Computed values

* MgO (Pm-3m, cubic): HSE06 calculated VBM–CBM gap 4.19 eV [measured: MgO (magnesia, Fm-3m): band gap 7.8 eV]
* Ba₂CdTe₃ (Pnma, orthorhombic): r2SCANh calculated VBM–CBM gap 2.34 eV
* Hg2CdTe3 (Cc): HSE06 calculated VBM–CBM gap 0.41 eV
* MgGa₂GeN₄ (Pmn2₁, orthorhombic): HSE06 calculated VBM–CBM gap 3.68 eV
* PrB₂O₄Cl (P-1, triclinic): HSE06 (remark: 4f levels left out) calculated VBM–CBM gap 6.57 eV
* BiIn₃S₆ (P2₁/m, monoclinic): r2SCAN+rVV10 calculated VBM–CBM gap 1.88 eV
* AgHg₂BSe₄ (I-4, tetragonal): QSGW calculated VBM–CBM gap 0.96 eV
* Sr₂SnSe₄ (Ama2, orthorhombic): HSE06 calculated VBM–CBM gap 2.87 eV
* Ag₂VO₂(PO₄) (C2/m, monoclinic): r2SCAN calculated VBM–CBM gap 2.00 eV
* BiCu2O4 (I41/a): r2SCAN+rVV10 calculated VBM–CBM gap 0.25 eV
* InAl₁₅As₁₆S₄₈ (Cm, monoclinic): HSE06 calculated VBM–CBM gap 1.83 eV
* Li₃NdSe₃ (R-3, rhombohedral): HSE06 (remark: 4f levels left out) calculated VBM–CBM gap 3.21 eV
* TlTaO₄ (P2/c, monoclinic): HSE06 calculated VBM–CBM gap 3.66 eV
* Cu₂InAlSe₂S₂ (C2, monoclinic): HSE06 calculated VBM–CBM gap 1.74 eV
* Cu₁₆Cd₇CoO₃₂ (C2, monoclinic): r2SCAN+U calculated VBM–CBM gap 0.61 eV
* GdHO (F-43m, cubic): HSE06 calculated VBM–CBM gap 4.69 eV
* AgHg₂AlS₄ (Pmn2₁, orthorhombic): HSE06 calculated VBM–CBM gap 1.67 eV
* Ce₃PI₃ (I4₁32, cubic): r2SCAN calculated VBM–CBM gap 0.00 eV
* CdAl₄As₃PSe (R3m, rhombohedral): DD-r2SCANH with spin-orbit coupling calculated VBM–CBM gap 2.30 eV
* BaCaZr₂O₆ (Imm2, orthorhombic): HSE06 calculated VBM–CBM gap 5.25 eV
* Ag₄Bi₂O₅ (Pnna, orthorhombic): DD-r2SCANH with spin-orbit coupling calculated VBM–CBM gap 3.03 eV
* chalcopyrite AgGaS2 (I-42d): HSE06 calculated VBM–CBM gap 2.25 eV [measured: band gap 2.7 eV (300 K, thermal gap)]
* Sr₇W₄O₁₉ (C2/m, monoclinic): HSE06 calculated VBM–CBM gap 4.22 eV
* BaIrAs (P2₁3, cubic): HSE06 calculated VBM–CBM gap 0.00 eV